We ran rev-vdW-DF2 on the band of the antisymmetric C-H stretch of CH3 bonded to Si (4 modes per cell) at the reacting site after the step O-H* + SiMe3(OEt) → O-SiMe2(OEt)* + CH4 on amorphous SiO2 with 4.1 OH per nm² (1.5 nm² cell) (remark: such values missed their lab check in r2SCAN+rVV10; one small patch, and a learned potential made the glass; the product may have lower forms) and found that its intensity-weighted band centre (harmonic) is 3024 cm⁻¹.